compound, space group, functional, result, lab value
antimony trichloride difluoride (SbCl3F2), I-4, HSE06 hybrid DFT, calculated min. direct gap 3.45 eV, -
Ca2Ga7Ge, P-4m2, r2SCAN meta-GGA, ρ 5.28 g/cm3; energy relative to competing phases 47 meV atom⁻¹; atomization energy per atom 3.16 eV per atom; total DOS at the Fermi energy 0.21 per eV per atom, -
CaNd2ZrN4, Fmm2, r2SCAN meta-GGA, total (electronic + ionic) dielectric constant 34.0, -
Bi6SeO12, R-3, r2SCAN+rVV10, ρ 8.97 g/cm3; energy relative to competing phases 89 meV atom⁻¹; atomization energy per atom 3.90 eV per atom, -
Cu2SiTe3, Cc, r2SCAN meta-GGA, volume per atom 26.0 Å^3/atom, -
CdAl4P4Se (11-20) surface, R3m, r2SCAN meta-GGA, surface energy 0.81 J m-2, -
zirconium silicon selenide (ZrSiSe), P4/nmm, r2SCAN+rVV10, ρ 5.94 g/cm3; energy relative to competing phases -110 meV atom⁻¹; atomization energy per atom 5.74 eV per atom; total DOS at the Fermi energy 0.10 per eV per atom, "density = 5.98 g/cm³ (tetragonal, X-ray density)"
Pd14AlSi, P4/mmm, r2SCAN meta-GGA, bulk modulus B0 184 GPa, -
GdRu2Al10 (001) surface, Cmcm, r2SCAN meta-GGA, surface energy 1.40 J m-2, -
Tl6WO12, R-3, r2SCAN meta-GGA, ρ 10.27 g/cm3; energy relative to competing phases -3 meV atom⁻¹; atomization energy per atom 3.98 eV per atom, -
KAg3Cd2, Cmcm, r2SCAN meta-GGA, "Drude relaxation time at 300 K (r2SCAN, with any spin-orbit correction) 21.7 fs; Ziman resistivity ρe-ph at T = 77 K (r²SCAN plus SOC correction, if any) 4.12 μΩ-cm; plasma frequency ωp (r²SCAN, with any spin-orbit correction) 3.49 eV; (1/ρ)(dρ/dT) of the phonon-limited resistivity at 300 K in r2SCAN with any SOC correction 0.341 % per K; maximum-to-minimum directional resistivity ratio 3.98; minimum eigenvalue of the electron-phonon resistivity tensor ρe-ph at 300 K 11.63 μΩ-cm", -
Nd2Fe15Co2, R-3m, r2SCAN meta-GGA, ρ 7.74 g/cm3; energy relative to competing phases 111 meV atom⁻¹; total DOS at the Fermi energy 0.64 per eV per atom, -
SrCdZn2S4, I-42m, r2SCAN meta-GGA, E_form -1.15 eV per atom, -
Fe13Co3, Pm-3m, r2SCAN meta-GGA, "largest atomic magnetic moment 2.83 μ_B; μ_0M_s 2.51 T; magnitude of the spin polarization at the Fermi level 44 %; lowest energy among non-FM spin configurations, referenced to FM 87 meV per magnetic atom", -
NbPt6Ga, P4/mmm, r2SCAN meta-GGA, net magnetic moment μ 0.00 μB per atom, -
TiMoAl6, P4/mmm, r2SCAN meta-GGA, E_form -0.40 eV per atom, -